Calculated properties

Task: estimate the hybrid DFT (HSE06) result for Co substituting for V in rutile VO2 [P42/mnm] (12.5% Co).
Answer: density of states within about 0.4 eV of the Fermi level 0.022 states/eV per atom, spin polarisation near the Fermi level 98.40 %, net spin moment of the cell 6 μB and largest spin moment on one atom 0.858 μB

Task: estimate the r²SCAN+SOC result for MgPd7Sb2As2 [C2/m] (remark: doubtful: it includes the strain energy of another functional's geometry).
Answer: formation energy -0.40 eV/atom

Q: What does BEEF-vdW give for a Pd substitutional on Rh (Pd_Rh) in Mg₅RhAg [P4/mmm] (1/4 substitution)?
A: The substitution energy is -0.19 eV.

Q: What does MACE-MPA-0 (machine-learned potential) give for a Te substitutional on P (Te_P) (4-fold site) in Sr₂Pd₄P₃ [I4̄m2] (1/15 substitution)?
A: The substitution energy is 0.44 eV.

Task: estimate the r²SCAN+rVV10 result for the (110) surface of Cs2KCrBr6 [Fm-3m] (15.7 Å film).
Answer: electron affinity 4.19 eV

Task: estimate the r²SCAN+SOC result for SrAu₂Zn₂ [I4/mmm].
Answer: density of states within about 0.4 eV of the Fermi level 0.389 states/eV per atom

Q: What does MS0 give for an In substitutional on Hf (In_Hf) in Hf₄Co₇Ge₆ [Im3̄m] (1/8 substitution)?
A: The density of states within about 0.4 eV of the Fermi level is 0.504 states/eV per atom.

Q: What does hybrid DFT (HSE06) give for a neutral Pd-site vacancy (v_Pd) (site 4 of 5) in VCrPd₁₄ [P4/mmm] (32-atom simulation cell) (remark: doubtful)?
A: The net spin moment of the cell is 5.958 μB.